First-principles data

formula; symmetry; case; theory; remark; result
CH₃CH₂CH* dissociation to CH₃CH₂C* + H* at the (10-15) surface of ruthenium; -; -; harmonic transition-state theory on RPBE//rev-vdW-DF2; -; "log₁₀ of the forward rate constant k_f (s⁻¹) at 200 °C 12.0; log₁₀ of the forward rate constant k_f (s⁻¹) at 300 °C 12.2; log₁₀ of the forward rate constant k_f (s⁻¹) at 400 °C 12.3; log10 of the reverse reaction rate per site in s⁻¹ at unit coverages and 300 °C 8.3"
amorphous Al₂O₃ film surface with an areal OH density of 7.2/nm²; -; "reaction O-H* + Mo(NtBu)2(NMe2)2 → O-Mo(NtBu)2(NMe2)* + HNMe2 (Mo(NtBu)2(NMe2)2 = bis(tert-butylimido)bis(dimethylamido)molybdenum) at a full inhibitor layer of acetylacetone (enol) (bound by Hacac + OH* → C5H7O2* + H2O; 3.6 per nm²), surface cell area 1.11 nm²"; r2SCAN+rVV10; "not checked against measurements; a surface atom is drawn up, over an unknown barrier; an unconfirmed saddle; crowded by its periodic images; one patch of a glass that a learned potential made; the slab has a lower form"; activation barrier relative to the adsorbed state 1.61 eV
MoSi₂ (molybdenum disilicide); I4/mmm; (102) slab, outer planes as cut: Mo/Si/Si/Mo at depths of 0.0/0.4/0.8/1.2 Å, axes: 3.2 × 3.2 × 7.9 Å; optB88-vdW//rev-vdW-DF2; not checked against measurements; surface formation energy (at mid-range chemical potentials) 2.9 J m⁻²
elementary step cyclo[C(CHCH₂)CHCHCHCH]* + O* -> cyclo[C(CHCH)CHCHCHCH]* + OH* on the Ir(211) surface; -; -; rev-vdW-DF2; -; "transition-state C–H bond length for the bond being broken 1.42 Å; d(H–O) at the transition state for the incipient bond 1.22 Å; magnitude of the TS imaginary frequency with the slab atoms held fixed 1457 cm⁻¹; Bader charge on the adsorbate in the transition state (net) -0.88 e; E_ZPE(TS) − E_ZPE(IS) -0.19 eV"
amorphous phase of In-Ga-Zn-O with 2:1:1 cation stoichiometry; -; nearest metal to an H on metal at an O vacancy holding one H (charge +1); HSE06 ΔSCF on r2SCAN geometries; "not checked against measurements; a learned potential made the glass; without the cell's charged background, about 0.2 eV higher per unit of positive charge"; "Ga 2p XPS binding-energy shift from the element's average in the defect-free film (mean over 7 Ga-occupied sites) 0.31 eV; Ga 2p BE shift vs. the defect-free film's Ga mean (lowest of 7 Ga sites) -0.05 eV; highest Ga 2p core-level shift among 7 Ga sites, relative to the mean Ga 2p binding energy of the defect-free film 0.63 eV"
the reaction 2 [Al(CH3)2Cl]2(g) + NiCl2(g) → NiAl(s) + 3 Al(CH3)Cl2(g) + 5 CH3(g); -; -; optB88-vdW//rev-vdW-DF2; this method missed its lab check, putting depositions too far uphill; "ΔE_rxn (electronic) 7.08 eV; reaction Gibbs energy at 200 °C with all gaseous species at partial pressures of 1 bar 3.00 eV; reaction Gibbs energy at 300 °C with all gaseous species at partial pressures of 1 bar 2.28 eV; reaction Gibbs energy at 400 °C with all gaseous species at partial pressures of 1 bar 1.55 eV"
amorphous InGaZnO4 of low density (5.24 g/cm³); -; "Zn atom (bonded to 4 O; 2.50 Å from the defect) at an O vacancy holding two H (charge +2; as one H on metal and a hydroxyl; the missing O was bonded to 1 In, 1 Ga and 1 Zn; nearest metals Ga at 1.6 Å, Zn at 2.0 Å, Zn at 3.0 Å, In at 3.0 Å and In at 3.6 Å)"; r2SCAN; "not checked against measurements; a learned potential made the glass; without the cell's charged background, about 0.2 eV higher per unit of positive charge; with the core hole its sign may differ"; "Zn 1s BE shift (initial state only) vs. mean Zn BE of the defect-free film 0.15 eV; Zn 1s binding energy shift without final-state effects, relative to the same atom in the absence of the defect 0.23 eV"
gas-phase dissociative electron attachment e⁻ + MgHEt → MgH⁻ + C2H5; -; -; PBE0-D3(BJ)//ωB97X-D3(BJ); not checked against measurements; thermodynamic energy threshold E_thr at 0 K 1.44 eV
amorphous SiO2 with 2.1 OSiMe3 and 2.1 OH per nm²; -; "surface O atom (bonded to H and Si; donating an H bond to O; 3.2 Å below the surface's top heavy atom; one of 2 alike)"; r2SCAN on r2SCAN+rVV10 geometries; "one small patch, and a learned potential made the glass; the surface is metastable, as it has a lower form"; "ground-state Bader charge of O -1.50 e; Bader charge on O in the core-hole state, including the charge of the hole -0.85 e; CLS_max − CLS_min for O 1s over like atoms (initial state) 0.30 eV"
SiClF2 adsorbed on Co/Si-terminated CoSi(100); -; -; r2SCAN+rVV10//rev-vdW-DF2; "the same calculation in rev-vdW-DF2 missed its lab check; the slab's lower magnetic state isn't used"; ΔE_form (ref. HF(g), SiH₄(g), HCl(g), H₂(g)) -4.88 eV
chlorine-modified amorphous HfO₂ (bare starting surface, 5.0 substitutions/nm², each replacing one O with 2 Cl); -; 1.20 nm² supercell; r2SCAN+rVV10; "a rebuilt layer, which a real surface needn't reach; one patch of a glass that a learned potential made"; total number of ruptured back bonds in the cell 4
beta-silicon nitride; -; O in an interstitial position paired with C on the N site, charge 0, spin 1/2, on the N site with 3 Si at a mean 1.74 Å, about Cs symmetry, nucleus: O with 1 C at 1.37 Å, part of the defect and with the most spin; HSE06; -; "isotropic ¹⁷O hyperfine constant A_iso -43.0 MHz; anisotropic part b of the ¹⁷O hyperfine interaction (A∥ = a_iso + 2b) -108 MHz; nuclear quadrupole coupling constant of ¹⁷O 13.0 MHz; EFG asymmetry parameter η 0.25; integrated spin magnetization in the atom's Voronoi volume 0.673 electrons; PAW-sphere s spin population of the atom 0.010 electrons"
volume diffusion of N in BCC Mo; -; -; r2SCAN; this method missed its lab check; migration barrier of the interstitial N 0.79 eV
gaseous NCO; -; name: the neutral radical of the isocyanato ligand; ωB97M-V//ωB97X-D3(BJ); -; "N 2p character of the vertically ionized orbital 59 %; O 2p character of the vertically ionized orbital 32 %; C 2p character of the vertically ionized orbital 7 %; hole-orbital RMS radius (vertical ionisation) 1.4 Å"
Lu₂Ni₂In; Cmmm; at the r2SCAN equilibrium geometry, lattice constants ordered c < a < b; r2SCAN; -; ⟨v_F⟩ 6.11 ×10⁵ m/s
reaction Ti(N(CH3)2)3Cp(g) + 3 Al(C2H5)3(g) → Al3Ti(s) + 3 CH3NCH2(g) + 23/2 C2H4(g) + 7/2 H2(g); -; -; optB88-vdW//rev-vdW-DF2; this method missed its lab check, putting depositions too far uphill; "ΔE_rxn (electronic) 12.52 eV; reaction Gibbs energy at 200 °C with all gaseous species at partial pressures of 1 bar 1.84 eV; reaction Gibbs energy at 300 °C with all gaseous species at partial pressures of 1 bar -0.08 eV; reaction Gibbs energy at 400 °C with all gaseous species at partial pressures of 1 bar -1.98 eV"
MgO (magnesium oxide); -; Cr in an interstitial position, growth conditions chosen to minimise the dopant's formation energy, Cr chemical potential 0 eV referenced to the element; r2SCAN with HSE06 band edges; "a lower state may be missing; not checked against measurements"; "charge-state +2 formation energy (E_F at the VB maximum) 1.88 eV; charge-state +1 formation energy (E_F at the VB maximum) 5.62 eV; charge-state 0 formation energy (E_F at the VB maximum) 11.37 eV; charge-state -1 formation energy (E_F at the VB maximum) 18.25 eV; formation energy with the Fermi level at midgap 8.42 eV"
an adlayer of CH3CH(CH2)CH3 on Al-terminated RuAl(100); -; 1.07 nm² cell; RPBE//rev-vdW-DF2; not checked against measurements; "mean formation energy per adsorbate at 0.9 per nm², against CH₄(g) and H₂(g) 2.91 eV; mean formation energy per adsorbate at 1.9 per nm², against CH₄(g) and H₂(g) 2.92 eV; mean formation energy per adsorbate at 2.8 per nm², against CH₄(g) and H₂(g) 2.94 eV; mean formation energy per adsorbate at 3.7 per nm², against CH₄(g) and H₂(g) 3.08 eV; mean formation energy per adsorbate at 4.7 per nm², against CH₄(g) and H₂(g) 3.57 eV; mean formation energy per adsorbate at 5.6 per nm², against CH₄(g) and H₂(g) 4.15 eV"
wurtzite-type GaN(0001) capacitor with O-terminated IrO₂(101) electrodes at zero bias; -; 8-cation-layer single-domain film, rutile-type IrO₂ coherently strained to it; spin-polarized r2SCAN+rVV10 on geometries relaxed without spin; "the same calculation in HSE06 missed its lab check; the electrode is strained by up to 5.6%; an interface reacted; in GaN, electron barriers came out too high and hole barriers too low"; "electron Schottky barrier height with polarization pointing away from the interface 0.82 eV; electron injection barrier at the electrode to which the polarization points 1.45 eV; hole barrier Φ_h at the interface with negative bound polarization charge 1.50 eV; hole injection barrier at the electrode to which the polarization points 0.87 eV"
reaction of adsorbed HfCl₂ with adsorbed H to form adsorbed HfCl and HCl on the Si-terminated (210) surface of HfSi (lattice constants b < c < a); -; -; harmonic transition-state theory on rev-vdW-DF2; "this method missed its lab check on barriers; freeing the products takes more than this barrier; the saddle is mainly another motion than the bond's breaking; a reactant or product has no intact minimum"; "log₁₀(k_1/s⁻¹), forward step, per site with θ = 1 for each adsorbed reactant, T = 200 °C -14.7; log₁₀(k_1/s⁻¹), forward step, per site with θ = 1 for each adsorbed reactant, T = 300 °C -9.5; log₁₀(k_1/s⁻¹), forward step, per site with θ = 1 for each adsorbed reactant, T = 400 °C -5.9"
N(CH₃)₂* on Al-terminated Al₃Ta(110); -; -; optB88-vdW//rev-vdW-DF2; the same calculation in rev-vdW-DF2 missed its lab check; formation energy w.r.t. CH₄(g) + NH₃(g) + H₂(g) 0.52 eV
diamond-cubic Ge; Fd-3m; Sb on Ge's site next to a vacancy of Ge, net spin 1 μB at charge -2 and 0 μB at charge -3; DD-r2SCAN + one-dimensional multiphonon theory with HSE06 coupling; "less sure for a partly filled level; depends on the cell's size; other routes probably dominate; such values missed their lab check badly, and real capture can be far faster"; direct MPE electron capture cross section at room temperature (initial charge -2) 1.1e-17 cm²
gas-phase dissociative ionization e⁻ + SiMeCl → SiCl + CH3⁺ + 2 e⁻; -; -; CCSD(T)//ωB97X-D3(BJ); not checked against measurements; thermodynamic energy threshold E_thr at 0 K 12.91 eV
F_Si defect 2.6 Å beneath the Si/Ti-terminated (0001) surface of Ti₅Si₃; -; F does not stay on-site when relaxed; r2SCAN+rVV10 on rescaled rev-vdW-DF2 geometries; "the same calculation in rev-vdW-DF2 missed its lab check on pure metals; the slab may have a lower magnetic state"; substitution energy of F for Si (F referenced to gas-phase HF minus ½ H₂, Si to solid Si) 2.08 eV